Computed values

## AgAlTe2 [I-42d], +1.6% [110] uniaxial strain, lateral dimensions fixed
r2SCAN+SOC results
computed E_g (direct): 1.464 eV
experimental value: unstrained AgAlTe2 (chalcopyrite, I-42d): band gap 2.35 eV

## CdSiN2 [I-42d], at 15 GPa
HISS+SOC results
computed E_g (direct): 4.820 eV